{"compound": "orthorhombic Ba2O9SrTi3", "space_group": "Amm2, orthorhombic", "system": "-4.5% biaxial strain in the (010) plane, other dimensions held", "method": "DFT (PBEsol)", "avg. NN distance rNN [Å]": 2.062, "shortest Ba–X distance (X in the first shell) [Å]": 2.686, "maximum first-shell Ba–neighbour separation r_max [Å]": 2.856}